Calculated properties

Formula, Case, Functional, Remark, Core-level Si 2p3/2 binding-energy shift (relative to Si bonded to H and 3 N in gaseous SiH(NMe2)3) [eV]
amorphous InGaZnO4 surface with OH at an areal density of 6.9 nm⁻², "Si atom (in C6H18N3Si; bonded to 3 N, and to O of the surface) of reacted SiH(NMe2)3 (split into C6H18N3Si (on O) and H (on Ga)), adsorbed at a surface density of 0.86 × 10¹⁴ per cm²", PBEsol ΔSCF on r2SCAN+rVV10 geometries, "not checked against measurements; one small patch, and a learned potential made the glass; the surface is metastable, as it has a lower form; other products may be lower", 0.18